Computed values

Within a mean-field microkinetic model on RPBE//rev-vdW-DF2 (worse than guessing on published processes), ruthenium thermal ALD on Ru(10-15), metal precursor dicarbonyl(cyclopentadienyl)(ethyl)ruthenium(II), co-reactant N2H4 (doses: 10 Pa for 2 s then 100 Pa for 10 s, with 5 s purges) (remark: this model missed its lab check; every site acts as a step edge in the model; the precursor already loosens a ligand as it lands; the model has no sink for the precursor's carbon, so any that stays limits growth; no growth of Ru; that may be false, as this functional puts deposition too far uphill) is found to have a net Ru growth per cycle (300 °C) of 0.00 atoms/nm².